Calculated properties

Task: estimate the DD-r2SCAN result for a Pd<sub>Hf</sub> center in monoclinic HfO<sub>2</sub> (space group P2<sub>1</sub>/c, monoclinic) (spin magnetic moments of 0 and 1 μB in charge states 0 and -1, respectively) (remark: such values missed their lab check).
Answer: E(q = 0, R<sub>eq</sub> of q = -1) − E(q = 0, R<sub>eq</sub> of q = 0) 1.22 eV, HR factor, q = 0, starting at the q = -1 geometry 25, ħω_eff, charge state q = 0, along the 0/-1 configuration coordinate 43 meV, E(q = -1, R<sub>eq</sub> of q = 0) − E(q = -1, R<sub>eq</sub> of q = -1) 1.30 eV, HR factor, q = -1, starting at the q = 0 geometry 29 and ħω_eff, charge state q = -1, along the 0/-1 configuration coordinate 40 meV

Q: What does HISS give for a H<sub>i</sub> center in beta-Si<sub>3</sub>N<sub>4</sub> (total magnetic moment 0 μB for q = +1 and 1 μB for q = 0, metastable configuration at q = +1) (remark: a lower electronic state was found; one charge is never the lowest (negative U); from an extrapolated curve; such values missed their lab check)?
A: The E(q = 0, R<sub>eq</sub> of q = +1) − E(q = 0, R<sub>eq</sub> of q = 0) is 2.77 eV.

Q: What does r2SCAN give for a Be<sub>C</sub> center in 4H-SiC (space group P6<sub>3</sub>mc, hexagonal) (at the k site of C, total magnetic moment 3 μ_B for q = +1 and 2 μ_B for q = 0) (remark: one charge is never the lowest (negative U); the same atoms are lower as another defect; the spin is unsure; such values missed their lab check)?
A: The E(q = +1, R<sub>eq</sub> of q = 0) − E(q = +1, R<sub>eq</sub> of q = +1) is 0.41 eV, the HR factor, q = +1, starting at the q = 0 geometry is 7.4, the ħω_eff, charge state q = +1, along the +1/0 configuration coordinate is 47 meV, the E(q = 0, R<sub>eq</sub> of q = +1) − E(q = 0, R<sub>eq</sub> of q = 0) is 0.42 eV, the HR factor, q = 0, starting at the q = +1 geometry is 7.6 and the ħω_eff, charge state q = 0, along the +1/0 configuration coordinate is 48 meV.

Q: What does HISS give for the B<sub>Si</sub>–In<sub>Si</sub> complex in diamond cubic Si (spin magnetic moments of 1 and 0 μB in charge states -1 and -2, respectively) (remark: the pair isn't bound at some charges; such values missed their lab check)?
A: The E(q = -1, R<sub>eq</sub> of q = -2) − E(q = -1, R<sub>eq</sub> of q = -1) is 0.19 eV, the HR factor, q = -1, starting at the q = -2 geometry is 8.3, the ħω_eff, charge state q = -1, along the -1/-2 configuration coordinate is 23 meV, the E(q = -2, R<sub>eq</sub> of q = -1) − E(q = -2, R<sub>eq</sub> of q = -2) is 0.23 eV, the HR factor, q = -2, starting at the q = -1 geometry is 8.0 and the ħω_eff, charge state q = -2, along the -1/-2 configuration coordinate is 29 meV.

Q: What does DD-r2SCAN give for Zn on In's site in InGaZnO4 (space group P2/m) (with its cations ordered, on the In site with 6 O neighbours at a mean 2.19 Å, net spin 2 μB at charge +1 and 1 μB at charge 0) (remark: from an extrapolated curve; such values missed their lab check)?
A: The E(q = +1, R<sub>eq</sub> of q = 0) − E(q = +1, R<sub>eq</sub> of q = +1) is 0.84 eV and the HR factor, q = +1, starting at the q = 0 geometry is 36.